First-principles data

Ti6Rh5Cu [Immm]; DFT (r2SCAN); net magnetic moment μ: 0.00 μB/atom
Na2ZnInF8 [P2/m]; DFT (r2SCAN); net magnetic moment μ: 0.00 μB/atom
Rb3Np2PuSe6 [C2/m, no. 12]; r2SCAN+rVV10; net magnetic moment μ: 1.08 μB/atom
HfNbO4 [P21/c, no. 14]; DFT (r2SCAN); net magnetic moment μ: 0.00 μB/atom
Ac5Am [Cmmm, no. 65]; DFT (r2SCAN); net magnetic moment μ: 1.36 μB/atom
Ti3Mn2Si3 [Cmcm, no. 63]; DFT (r2SCAN); net magnetic moment μ: 0.00 μB/atom
EuHfRh2 [P4/mmm, no. 123]; DFT (r2SCAN); net magnetic moment μ: 1.74 μB/atom
CsMnMoCl6 [P312, no. 149]; r2SCAN+U+rVV10; net magnetic moment μ: 0.89 μB/atom
EuLu2Te4 [P2/m, no. 10]; r2SCAN+rVV10; net magnetic moment μ: 1.00 μB/atom
MgMnAu4 [P4/mmm, no. 123]; DFT (r2SCAN); net magnetic moment μ: 0.00 μB/atom
Li2InVF6 [P1, no. 1]; r2SCAN+U; net magnetic moment μ: 0.20 μB/atom
La3In3Ga [C2/m, no. 12]; DFT (r2SCAN); net magnetic moment μ: 0.00 μB/atom
AgMnCl5 [Cc]; r2SCAN+U+rVV10; net magnetic moment μ: 0.00 μB/atom
AgVO(AsO4) [C2/c, no. 15]; r2SCAN+U; net magnetic moment μ: 0.00 μB/atom
Sr12Sn4N3 [P4/mmm, no. 123]; DFT (r2SCAN); net magnetic moment μ: 0.07 μB/atom
V12Si3P [Pmmm, no. 47]; DFT (r2SCAN); net magnetic moment μ: 0.11 μB/atom